Computed values

## Li3WO4 [P2/c, No. 13], (011) face
r2SCAN results
surface formation energy: 0.86 J/m2

## MgBeSn2As4 [I-4, No. 82], (102) face
r²SCAN+rVV10 results
surface formation energy: 0.86 J/m2

## Ag8NiSn3Te4S8 [Cm], (110) surface
r²SCAN+rVV10 results
surface formation energy: 0.48 J/m2

## ZnAlSbTe [R3m, No. 160], (11-20) face
r2SCAN results
surface formation energy: 0.48 J/m2

## InNb3O9 [P21/m], (10-2) surface
r2SCAN results
surface formation energy: 0.79 J/m2

## Mn4Ni15Ga [P4/mmm], (100) surface
r2SCAN results
surface formation energy: 2.41 J/m2

## Nd3BiO6 [R-3, No. 148], (21-34) face
r2SCAN results
surface formation energy: 0.91 J/m2

## CdSiN2 [Pna21], (110) surface
r²SCAN+rVV10 results
surface formation energy: 1.99 J/m2

## CsPb2I5 [I4/mcm, No. 140], (213) face
r²SCAN+rVV10 results
surface formation energy: 0.24 J/m2

## Sr16Rh8Ta7SbO48 [I4/m, No. 87], (100) face
r2SCAN results
surface formation energy: 1.54 J/m2

## Ag3SbSe4 [I-42m, No. 121], (101) face
r²SCAN+rVV10 results
remark: perhaps lowered by a distortion
surface formation energy: 0.30 J/m2

## CsNd2CuSe4 [Cmcm, No. 63], (001) face
r2SCAN results
surface formation energy: 0.39 J/m2

## Zr2Ti3Ge4 [Pnma, No. 62], (010) face
r2SCAN results
surface formation energy: 1.77 J/m2

## ThCr2Si2C [P4/mmm, No. 123], (101) face
r2SCAN results
surface formation energy: 1.83 J/m2

## Sc4Ir7Ge6 [Im-3m, No. 229], (110) face
r2SCAN results
surface formation energy: 1.97 J/m2

## CuB4O7 [Cmcm], (310) surface
r²SCAN+U results
surface formation energy: 0.71 J/m2

## BaCN2 [R-3c], (41-50) surface
r2SCAN results
surface formation energy: 0.25 J/m2

## K2HfSe3 [C2/m], (010) surface
r²SCAN+rVV10 results
surface formation energy: 0.49 J/m2

## Ti2FeRu2Rh3B2 [Pbam], (110) surface
r2SCAN results
surface formation energy: 2.58 J/m2

## ThMg16Al12 [I-43m, No. 217], (211) face
r2SCAN results
surface formation energy: 0.85 J/m2

## Dy5Zn3 [I4/mcm], (112) surface
r2SCAN results
surface formation energy: 1.14 J/m2

## K3SbTe3 [P2_13, No. 198], (100) face
r²SCAN+rVV10 results
surface formation energy: 0.26 J/m2

## LaPt5 [P6/mmm, No. 191], (20-21) face
r2SCAN results
surface formation energy: 1.69 J/m2

## Ti3V2Ge3 [P63/mcm], (0001) surface
r2SCAN results
surface formation energy: 1.94 J/m2